* cubic diamond (C), B on a lattice site paired with N on a lattice site, charge 0, atom: C with 3 C at 1.53 to 1.54 Å and 1 B at 1.57 Å, 1.6 Å from the defect: PBEsol ΔSCF on r2SCAN geometries (remark: such values missed their lab check) C 1s core-electron binding energy shift (ΔCEBE) relative to the pristine lattice -1.21 eV
* amorphous SiO$_2$ with a surface OH density of 4.1 nm⁻², C atom (in C7H11NZr; bonded to H, 2 C and Zr; one of 5 alike) of the adsorbed product of the step O-H* + O-Zr(C5H5)(NMe2)2* → (O)2Zr(C5H5)(NMe2)* + HNMe2 (earlier: ZrCp(NMe2)3 binds at O-H and loses NMe2 as HNMe2), at a coverage of 0.69/nm²: PBEsol ΔSCF on r2SCAN+rVV10 geometries (remark: not checked against measurements; one small patch, and a learned potential made the glass; the surface is metastable, as it has a lower form; the product may have lower forms) core-level C 1s binding-energy shift (relative to C bonded to H, 2 C and Zr in gaseous ZrCp(NMe2)3) 0.79 eV
* (2×2)-O/Ru(0001) (0.25 ML, hcp hollow), C atom (bonded to 2 H and 2 C; one of 2 alike) of intact adsorbed BuNH2, at a coverage of 0.99/nm²: PBEsol ΔSCF on r2SCAN+rVV10 geometries (remark: not checked against measurements; the hole is probably overscreened in this small cell) core-level C 1s binding-energy shift (relative to C bonded to 2 H and 2 C in gaseous BuNH2, 1.52 and 1.52 Å from its heavy neighbours, after adding the adsorbate-free surface's work function) -0.52 eV
* β-Si$_3$N$_4$(0001) (6.0 NH$_2$/nm², 6.0 NH/nm²), C atom (in C4H14N3Ti; bonded to 3 H and N; one of 4 alike) of the adsorbed product of the step N-Ti(NMe2)3* + NH3 → N-Ti(NH2)(NMe2)2* + HNMe2 (earlier: Ti(NMe2)4 binds at N-H and loses NMe2 as HNMe2), at a coverage of 0.67/nm²: PBEsol ΔSCF on r2SCAN+rVV10 geometries (remark: not checked against measurements; the product may have lower forms) C 1s core-level shift (CLS) referenced to C bonded to 3 H and N in a free Ti(NMe2)4 molecule -1.08 eV
* hydroxylated monoclinic HfO2(-111), with 2.3 terminal OH and 2.3 bridging OH per nm², C atom (in C13H17Hf; bonded to 3 H and C; one of 2 alike) of the adsorbed product of the step O-H* + Hf(MeCp)2Me(OMe) → O-Hf(MeCp)2Me* + MeOH, coverage 0.76 per nm²: HSE06 ΔSCF on r2SCAN+rVV10 geometries (remark: not checked against measurements; the product may have lower forms) core-level C 1s binding-energy shift (relative to C bonded to 3 H and C in gaseous Hf(MeCp)2Me(OMe)) -0.65 eV
* pristine cobalt (0001) substrate, C atom (in CH3; bonded to 3 H, and to 3 Co of the surface) of reacted SiMe3Cl (split into C2H6Si (on Co), CH3 (on Co) and Cl (on Co)), at a coverage of 1.19/nm²: RPBE ΔSCF on r2SCAN+rVV10 geometries (remark: not checked against measurements; other products may be lower) ΔBE(C 1s) vs. C bonded to 3 H and Si in Me3SiCl(g) after adding Φ of the adsorbate-free surface -1.39 eV
* clean Si(100)-p(2×2) surface with asymmetric dimers, C atom (bonded to 3 H and B; one of 3 alike) of intact adsorbed BMe3, at a coverage of 0.85/nm²: r2SCAN ΔSCF on r2SCAN+rVV10 geometries (remark: not checked against measurements; at best metastable, as a reacted form is lower) core-level C 1s binding-energy shift (relative to C bonded to 3 H and B in gaseous BMe3) -2.26 eV, initial-state part of the C 1s shift (relative to C bonded to 3 H and B in gaseous BMe3) -0.27 eV, final-state (screening) part of the C 1s shift (relative to C bonded to 3 H and B in gaseous BMe3) -1.99 eV
* model 3 of the polar SiO$_2$/4H-SiC interfaces, C atom (bonded to 1 F at 1.43 Å and 3 Si at 1.89 Å; bonded to the added F; 0.8 Å into the 4H-SiC from the interface at the C face (000-1) of 4H-SiC) at a C dangling bond (backed by three Si) with added F (charge 0; at the interface at the C face (000-1) of 4H-SiC) in a stack: HSE06 ΔSCF (remark: atoms' shifts narrowly missed their lab check; one small model of the interface) C 1s XPS peak shift toward higher binding energy relative to the mean line inside defect-free 4H-SiC 2.09 eV
* bare Mo(110), C atom (bonded to O and 2 C, and to Mo of the surface; C-O 1.46 Å, C-C 1.47 to 1.50 Å, C-surface Mo 2.16 Å) of intact adsorbed hexafluoroacetylacetone (enol), coverage 0.89 per nm²: PBEsol ΔSCF on r2SCAN+rVV10 geometries (remark: not checked against measurements) core-level C 1s binding-energy shift (relative to C bonded to O and 2 C in gaseous Hhfac, 1.31, 1.36 and 1.52 Å from its heavy neighbours, after adding the adsorbate-free surface's work function) -3.40 eV
* hydroxylated α-Al2O3(0001), with 15.3 bridging OH per nm², C atom (in C10H14IrO4; bonded to H and 2 C; C-C 1.40 Å) of the adsorbed product of the step O-H* + Ir(acac)3 → O-Ir(acac)2* + Hacac, coverage 0.73 per nm²: PBEsol ΔSCF on r2SCAN+rVV10 geometries (remark: not checked against measurements; the product may have lower forms) core-level C 1s binding-energy shift (relative to C bonded to H and 2 C in gaseous Ir(acac)3) -0.70 eV
* H-terminated Si$_{0.5}$Ge$_{0.5}$(100)-(2×1) (one H per dimer atom), C atom (in C2H6Al; bonded to 3 H and Al; one of 2 alike) of reacted AlMe3 (split into C2H6Al (on Ge) and CH3 (on Si)), at a coverage of 0.82/nm²: HSE06 ΔSCF on r2SCAN+rVV10 geometries (remark: not checked against measurements; one random arrangement of the alloy; other products may be lower) ΔBE(C 1s) vs. C bonded to 3 H and Al in AlMe3(g) -1.36 eV
* bare (110) face of RuAl, C atom (bonded to 3 H and C; one of 3 alike) of intact adsorbed AlEt3, at a coverage of 1.00/nm²: r2SCAN ΔSCF on r2SCAN+rVV10 geometries (remark: not checked against measurements) core-level C 1s binding-energy shift (relative to C bonded to 3 H and C in gaseous AlEt3, after adding the adsorbate-free surface's work function) -1.49 eV, initial-state part of the C 1s shift (relative to C bonded to 3 H and C in gaseous AlEt3, after adding the adsorbate-free surface's work function) 1.19 eV, final-state (screening) part of the C 1s shift (relative to C bonded to 3 H and C in gaseous AlEt3, after adding the adsorbate-free surface's work function) -2.68 eV
* NiSi(010) (clean surface, Pnma indexing, b = shortest axis), C atom (in CF2; bonded to 2 F, and to 2 Si of the surface) of reacted CF3 (split into CF2 (on Si) and F (on Si)), at a coverage of 0.89/nm²: r2SCAN ΔSCF on r2SCAN+rVV10 geometries (remark: not checked against measurements; the thin slab distorts; the surface is metastable, as it has a lower form; other products may be lower) XPS chemical shift of C 1s vs. C bonded to 4 H in CH$_4$(g) (adsorbate-free surface work function added) 0.78 eV, initial-state C 1s binding energy shift (vs. C bound to 4 H in gaseous CH$_4$, work function of the adsorbate-free surface added) 5.04 eV, core-hole relaxation component of the carbon 1s binding energy shift relative to C bonded to 4 H in an isolated CH$_4$ molecule, vacuum-aligned by adding the work function of the adsorbate-free slab -4.26 eV
* bare Rh(111), C atom (in C6H5CoO; bonded to H, 2 C and Co; one of 5 alike) of the adsorbed product of the step CoCp(CO)2 → Co(C5H5)(CO)* + CO*, coverage 1.01 per nm²: r2SCAN ΔSCF on r2SCAN+rVV10 geometries (remark: not checked against measurements; the product may have lower forms; a charge-transfer final state, so the main line may lie higher) core-level C 1s binding-energy shift (relative to C bonded to H, 2 C and Co in gaseous CoCp(CO)2, after adding the adsorbate-free surface's work function) -1.38 eV, final-state (screening) part of the C 1s shift (relative to C bonded to H, 2 C and Co in gaseous CoCp(CO)2, after adding the adsorbate-free surface's work function) -2.19 eV